First-principles data

Compound	Symmetry	Theory	Result
HgIn4P4S	R3m	r²SCAN+rVV10	centroid of the Hg-projected phonon DOS 56 cm-1; centroid of the In-projected phonon DOS 123 cm-1; centroid of the P-projected phonon DOS 293 cm-1; centroid of the S-projected phonon DOS 231 cm-1
CuScZrSe4	No. 74	r2SCAN	centroid of the phonon DOS 151 cm-1; first-moment Debye temperature 290 K; largest phonon band gap 0 cm-1; zero-point energy (ZPE) 28.1 meV atom⁻¹; constant-volume specific heat capacity at 298 K 0.322 J/g·K
Cu[B(OH)4]Cl	P4/n	r2SCAN	centroid of the Cu-projected phonon DOS 198 cm-1; centroid of the H-projected phonon DOS 1685 cm-1; centroid of the B-projected phonon DOS 854 cm-1; centroid of the O-projected phonon DOS 529 cm-1; centroid of the Cl-projected phonon DOS 133 cm-1
BaCO3 (barium carbonate)	No. 59	r2SCAN	centroid of the Ba-projected phonon DOS 95 cm-1; centroid of the C-projected phonon DOS 1001 cm-1; centroid of the O-projected phonon DOS 479 cm-1
Hf2TiPt4Sb4	I-42m	r2SCAN	centroid of the Hf-projected phonon DOS 137 cm-1; centroid of the Ti-projected phonon DOS 242 cm-1; centroid of the Pt-projected phonon DOS 118 cm-1; centroid of the Sb-projected phonon DOS 146 cm-1
tetragonal PbVO3	-	r²SCAN+U	centroid of the Pb-projected phonon DOS 92 cm-1; centroid of the V-projected phonon DOS 341 cm-1; centroid of the O-projected phonon DOS 397 cm-1
SrScSi4N7	No. 186	r2SCAN	centroid of the Sr-projected phonon DOS 120 cm-1; centroid of the Sc-projected phonon DOS 280 cm-1; centroid of the Si-projected phonon DOS 525 cm-1; centroid of the N-projected phonon DOS 615 cm-1
La2BiCuS5	No. 62	r2SCAN	centroid of the La-projected phonon DOS 105 cm-1; centroid of the Bi-projected phonon DOS 82 cm-1; centroid of the Cu-projected phonon DOS 102 cm-1; centroid of the S-projected phonon DOS 215 cm-1
lithiophilite (LMP)	-	r²SCAN+U	centroid of the Li-projected phonon DOS 310 cm-1; centroid of the Mn-projected phonon DOS 191 cm-1; centroid of the P-projected phonon DOS 639 cm-1; centroid of the O-projected phonon DOS 499 cm-1
Hg3AsS4Br	No. 186	r2SCAN	centroid of the Hg-projected phonon DOS 58 cm-1; centroid of the As-projected phonon DOS 165 cm-1; centroid of the S-projected phonon DOS 243 cm-1; centroid of the Br-projected phonon DOS 77 cm-1
Zr3TaC4	No. 65	r2SCAN	centroid of the Zr-projected phonon DOS 221 cm-1; centroid of the Ta-projected phonon DOS 138 cm-1; centroid of the C-projected phonon DOS 550 cm-1
Ba2Zr3O8	No. 12	r2SCAN	centroid of the Ba-projected phonon DOS 106 cm-1; centroid of the Zr-projected phonon DOS 220 cm-1; centroid of the O-projected phonon DOS 402 cm-1
PtGeS	Pca21	r2SCAN	centroid of the Pt-projected phonon DOS 141 cm-1; centroid of the Ge-projected phonon DOS 215 cm-1; centroid of the S-projected phonon DOS 308 cm-1
hexagonal cuprous ferrite	-	r²SCAN+U	centroid of the Cu-projected phonon DOS 158 cm-1; centroid of the Fe-projected phonon DOS 237 cm-1; centroid of the O-projected phonon DOS 457 cm-1
MgHg2CdS4	I-42m	r²SCAN+rVV10	centroid of the Mg-projected phonon DOS 259 cm-1; centroid of the Hg-projected phonon DOS 56 cm-1; centroid of the Cd-projected phonon DOS 97 cm-1; centroid of the S-projected phonon DOS 244 cm-1
MgZn2(AsO4)2	No. 14	r2SCAN	centroid of the Mg-projected phonon DOS 295 cm-1; centroid of the Zn-projected phonon DOS 183 cm-1; centroid of the As-projected phonon DOS 333 cm-1; centroid of the O-projected phonon DOS 470 cm-1